formula, case, functional, remark, result
adsorbed SiCl2F on Co/Si-terminated CoSi2(110), -, optB88-vdW//rev-vdW-DF2, the same calculation in rev-vdW-DF2 missed its lab check, "ΔE_form (ref. HF(g), SiH4(g), HCl(g), H2(g)) -3.94 eV"
oxygen vacancy (V_O) close to the interface between amorphous ZrO2 and amorphous Al2O3, "depth 0.6 Å from interface 1 into amorphous ZrO2, site bonded to 3 Zr, EF at VBM(a-ZrO2), relative to gas-phase O2 molecules", HSE, one site in one model; not converged with the cell's size; a lower structure may be missing; not checked against measurements, E_form(q = +2) -2.32 eV
substitutional Al on the Si site near the Si3N4 surface covered with SiO2, "1.1 Å into the amorphous SiO2 from interface 2, at a site bonded to 1 N + 3 O, Fermi level at the VBM of amorphous Si3N4, against fcc Al and Si", r²SCAN, one site in one model; not checked against measurements, E_form(q = -1) 0.91 eV
Ga on Si's site near the interface of SiO2 on the polar faces of GaN, "3.5 Å into the amorphous SiO2 from interface 1, the Ga face, (0001), of GaN against SiO2, at a site bonded to 4 O, Fermi level at the VBM of GaN, against α-Ga and Si", HISS, one site in one model; a hybrid's energy for a metal is a doubtful reference; not checked against measurements, E_form(q = 0) 6.26 eV; E_form(q = -1) 7.16 eV
"NH2 adsorbed on the N-precovered (7.2 nm⁻²), Si-terminated (112) surface of tetragonal WSi2", cell cross-section 1.24 nm^2, optB88-vdW//rev-vdW-DF2, the same calculation in rev-vdW-DF2 missed its lab check on clean surfaces; the surface itself rearranges, formation energy referenced to gas-phase NH3 and H2 -1.22 eV; adsorption energy penalty vs. the clean surface (positive = weaker binding) -0.11 eV
adsorbed Ti(CH3CH(CH3)OH)(NH2) on the nitrogen/titanium-terminated (100) surface of TiN, -, rev-vdW-DF2, "this method missed its lab check; some starts fell apart, so it may be short-lived", "formation energy (reference states: Ti(s), CH4(g), H2O(g), NH3(g), H2(g)) 1.43 eV"
N substituting for O near the a-HfO2/a-InGaZn4O7 interface, "1.7 Å into the amorphous HfO2 from interface 2, at a site bonded to 3 Hf, Fermi level at the VBM of amorphous InGaZn4O7, against N2 molecules and O2 molecules", HISS, one site in one model; not checked against measurements, E_form(q = +1) 2.45 eV; E_form(q = 0) 5.41 eV
COH on Al-terminated NiAl(100), -, rev-vdW-DF2, "this method missed its lab check; some starts fell apart, so it may be short-lived", "ΔEf (vs. CH4(g), H2O(g), H2(g)) 1.72 eV"
OH adsorbed on Si-terminated Mo3Si(110) precovered with 17.7 O per nm², 1.35 nm² cell, rev-vdW-DF2, this method missed its lab check on clean surfaces; the surface itself rearranges; the layer rearranges into a lower form than its reference; the layer has a lower arrangement that the search missed; may include a further rebuilding of the surface, formation energy referenced to gas-phase H2O and H2 -2.57 eV; adsorption energy penalty vs. the clean surface (positive = weaker binding) -1.78 eV
additional O adatom on Ir(211) already carrying 5.5 O atoms/nm², cell cross-section 1.82 nm^2, rev-vdW-DF2, this method missed its lab check on clean surfaces; the search may have missed a lower arrangement of the layer, formation energy referenced to gas-phase H2O and H2 0.83 eV
interstitial-type H defect near the boundary of non-crystalline HfO2 on non-crystalline In2O3, "d = 0.6 Å from interface 1 into a-In2O3, bonding: 1 O (q = +1), 2 Hf + 1 In (q = -1), EF = VBM of a-In2O3, reference: molecular H2", HSE, one site in one model; its depth differs with its charge; not checked against measurements, E_form(q = +1) -3.04 eV
"C(ads) on NbSi2(10-12) (Si termination, O precoverage 11.7 nm⁻²)", cell cross-section 1.53 nm^2, RPBE//rev-vdW-DF2, the same calculation in rev-vdW-DF2 missed its lab check on clean surfaces; the surface itself rearranges; the layer has a lower arrangement that the search missed; may include a further rebuilding of the surface, formation energy referenced to gas-phase CH4 and H2 2.34 eV; adsorption energy penalty vs. the clean surface (positive = weaker binding) 0.18 eV
Mo substituting for Al near the interface of amorphous Al2O3 on single-layer MoS2, "5.0 Å into the amorphous Al2O3 from interface 1, at a site bonded to 4 O, Fermi level at the VBM of monolayer MoS2, against bcc Mo and fcc Al", HSE06+D3(BJ), one site in one model; includes a wider rearrangement of the stack; not converged with the cell's size; a hybrid's energy for a metal is a doubtful reference; not checked against measurements, E_form(q = +3) 1.45 eV; E_form(q = +1) 2.57 eV
CH3C(CH)CH2 on the (101) face of Al/Cu-terminated θ-CuAl2, -, RPBE//rev-vdW-DF2, the same calculation in rev-vdW-DF2 missed its lab check, formation energy referenced to gas-phase CH4 and H2 4.70 eV
Al(C2H5)3Br/D0_23-ZrAl3(110) (Al-terminated), -, optB88-vdW//rev-vdW-DF2, the same calculation in rev-vdW-DF2 missed its lab check, "reaction energy to form it from solid aluminum and gaseous HBr, CH4 and H2 1.28 eV"
COOH adsorbed on CO-precovered Mo(110) with 10.7 CO per nm², cell cross-section 1.12 nm^2, r2SCAN+rVV10//rev-vdW-DF2, the same calculation in rev-vdW-DF2 missed its lab check on clean surfaces, "ΔEf (vs. H2O(g), CH4(g), H2(g)) 1.32 eV; adsorption energy penalty vs. the clean surface (positive = weaker binding) 0.72 eV"
RuO(EtCp) adsorbed on Ru(10-15) precovered with 11.8 O per nm², cell cross-section 1.35 nm^2, RPBE//rev-vdW-DF2, "the same calculation in rev-vdW-DF2 missed its lab check on clean surfaces; the layer rearranges into a higher form than its reference, and a lower one may exist; the search may have missed a lower arrangement of the layer", "reaction energy to form it from solid ruthenium and gaseous CH4, H2O and H2 9.85 eV"
F at an interstitial site in amorphous In-Ga-Zn oxide (In:Ga:Zn = 5:1:6 at. ratio), "site where it relaxes to a fluoride ion in charge state -1, F coordinated to two Zn atoms at 1.95 and 1.97 Å, EF at the CBM, relative to ½F2", r²SCAN, a learned potential made the glass; not checked against measurements; one site in one model; includes a lasting rearrangement of the glass, "E_form, charge state -1 -3.07 eV"
near-interface H_i at the GaN(0001)/HfO2 interface, "1.3 Å on the HfO2 side of interface 1 (Ga-face GaN(0001)/a-HfO2), bonded to 1 O at charge +1 and 2 Hf at charge -1, EF = VBM(GaN), reservoir: H2 molecules", HISS, "one site in one model; the H stays a proton, with its electrons on the stack's own atoms; not checked against measurements", E_form(q = 0) 1.23 eV
CH2CHCH2 on Ni-terminated δ-Ni2Si(100) (b < a < c setting) with 13.4 Si nm⁻² preadsorbed, cell cross-section 1.05 nm^2, rev-vdW-DF2, this method missed its lab check on clean surfaces, formation energy referenced to gas-phase CH4 and H2 1.67 eV; adsorption energy penalty vs. the clean surface (positive = weaker binding) -0.27 eV
CH2OH adsorbed on Rh(211) precovered with 1.7 hfac per nm², "1.78 nm² cell, hfac: hexafluoroacetylacetonate", rev-vdW-DF2, this method missed its lab check on clean surfaces; the layer has a lower arrangement that the search missed; the search may have missed a lower arrangement of the layer, "ΔEf (vs. CH4(g), H2O(g), H2(g)) 0.42 eV"
F interstitial in amorphous In2O3, "site where it relaxes to a fluoride ion in the -1 charge state, d(F–In) = 2.21, 2.22, 2.44 Å, EF = EC, μ_F = ½E(F2)", DD-PBE0, a learned potential made the glass; not checked against measurements; one site in one model, "E_form, charge state -1 -3.15 eV"
interstitial-type O defect near the interface of a monoclinic HfO2(001) layer on non-crystalline SiO2, "0.3 Å into the monoclinic HfO2 from interface 2, bonded to 2 Si at charge +2, bonded to 2 Si at charge -2, Fermi level at the VBM of monoclinic HfO2, against O2 molecules", r²SCAN, one site in one model; the defect moves or rebonds away from this site; its depth differs with its charge; not checked against measurements, E_form(q = +1) 0.09 eV
interstitial-type H defect near the boundary of non-crystalline La2O3 on non-crystalline HfO2, "host a-La2O3, depth from interface 1: 1.2 Å, bonded neighbors: 1 O at q = +1, 3 La at q = -1, Fermi level: VBM of a-La2O3, reservoir: H2 molecules", HSE, one site in one model; includes a wider rearrangement of the stack; not checked against measurements, E_form(q = +1) -3.19 eV
SiCl2N(C(CH3)(NCH(CH3)2))(CH(CH3)2) adsorbed on Ni/Si-terminated NiSi(010) (axes b < a < c), -, RPBE//rev-vdW-DF2, "the same calculation in rev-vdW-DF2 missed its lab check; may include a sideways shift of the top layer, which this method favours", "ΔE_form against gas-phase CH4, NH3, SiH4, HCl and H2 7.14 eV"
N(CH3)2 adsorbed on Al/Rh-terminated RhAl(110) precovered with 5.9 P per nm², 1.01 nm² cell, optB88-vdW//rev-vdW-DF2, the same calculation in rev-vdW-DF2 missed its lab check on clean surfaces; the surface itself rearranges, "ΔEf (vs. CH4(g), NH3(g), H2(g)) 1.13 eV; adsorption energy penalty vs. the clean surface (positive = weaker binding) -0.15 eV"
O vacancy close to the Ge(001)/GeO2 interface, "0.4 Å from interface 1 on the amorphous GeO2 side, bonded to 2 Ge atoms, EF at the valence-band top of Ge, relative to molecular O2", r²SCAN, one site in one model; not converged with the cell's size; not checked against measurements, E_form(q = +2) 4.39 eV
SiCl3(ads) on TaSi2(10-12) with Si termination and a precoverage of 7.9 Si/nm², cell cross-section 1.53 nm^2, RPBE//rev-vdW-DF2, the same calculation in rev-vdW-DF2 missed its lab check on clean surfaces, "ΔEf (vs. HCl(g), SiH4(g), H2(g)) -1.98 eV; adsorption energy penalty vs. the clean surface (positive = weaker binding) 0.20 eV"
"F_i defect in amorphous In-Ga oxide, cation ratio In:Ga = 1:1", "site where it relaxes to a fluoride ion in the -1 charge state, F coordinated to two Ga (2.00, 2.13 Å) and one In (2.31 Å), Fermi level at the CBM, referenced to ½F2", HSE06 (relaxed in HSE06), a learned potential made the glass; not checked against measurements; one site in one model; includes a lasting rearrangement of the glass, "E_form, charge state -1 -3.11 eV"
Si on Hf's site near the interface of HfO2 on Si(001), "6.2 Å into the amorphous HfO2 from interface 2, the lower (001) face of Si against HfO2, at a site bonded to 6 O, Fermi level at the VBM of Si, against Si and hcp Hf", HSE, one site in one model; includes a wider rearrangement of the stack; not converged with the cell's size; a hybrid's energy for a metal is a doubtful reference; not checked against measurements, E_form(q = 0) 2.56 eV
CH3CHCH adsorbed on Al/Cu-terminated η2-CuAl(001) (axes b < c < a), -, rev-vdW-DF2, this method missed its lab check, formation energy referenced to gas-phase CH4 and H2 2.49 eV
CH3C(C)O adsorbed on Pt(111), -, RPBE//rev-vdW-DF2, the same calculation in rev-vdW-DF2 missed its lab check, "ΔEf (vs. CH4(g), H2O(g), H2(g)) 4.04 eV"